Simulation summary

With RPBE on r2SCAN geometries, we obtain for Re on Al's site at the top of the slip by 1/6[11-2] on (111) in Al [Fm-3m] (remark: not checked against measurements; the reference site may not be converged) a ΔE_seg (site adjacent to the fault plane, nearest position, negative = segregation favored) of 0.228 eV and a ΔE_seg (most favorable site near the fault, negative = segregation favored) of -0.042 eV.

Calculations on the carbon–nitrogen complex (C_i–N_i) in diamond cubic Si [Fd-3m] (charge 0, Cs symmetry, local vibrational mode: the 6th highest of 6, mostly of atoms other than the defect's N and C) with DFT (r2SCAN) yield a harmonic wavenumber shift Δν for ¹⁵N-for-¹⁴N substitution at the defect's nitrogen atom of -0.4 cm-1 and a harmonic vibrational frequency shift on substituting ¹³C for the defect's ¹²C of -0.5 cm-1.

With hybrid DFT (HSE06), we obtain for an N vacancy near the interface of Si3N4 on Si(001) (3.2 Å into the amorphous Si3N4 from interface 1, at a site bonded to 3 Si) (remark: one site in one model; a metastable level; this method missed its lab check) an offset ΔQ of the potential energy minima in the configuration coordinate diagram, +1/0 of 2.5 amu^½ Å.

With r2SCAN ΔSCF on r2SCAN+rVV10 geometries, we obtain for a C atom (in C4F6; bonded to F and 2 C, and to Si of the surface) of reacted hexafluorobutadiene (turned into C5H3F6 (with CH3 from the slab, on Si)) on α-cristobalite SiO2(101) surface with 2.4 OSi(CH3)3 and 2.4 OH groups per nm² (coverage 0.61 per nm²) (remark: not checked against measurements; one of several forms of this termination; other products may be lower) a core-level C 1s binding-energy shift (relative to C bonded to 2 C and F in gaseous C4F6) of -2.14 eV, an initial-state part of the C 1s shift (relative to C bonded to 2 C and F in gaseous C4F6) of -0.92 eV and a final-state (screening) part of the C 1s shift (relative to C bonded to 2 C and F in gaseous C4F6) of -1.22 eV.